LuHfIrPtSb₂ (R3m, #160), gap: HSE06, wavelength: 273, period: 100, width: 30, height: 150
functional: Meep, on r2SCAN+rVV10 with the gap of HSE06
wire-grid PER at 273 nm: 42.8 dB
wire-grid polarizer transmittance at 273 nm: 46 %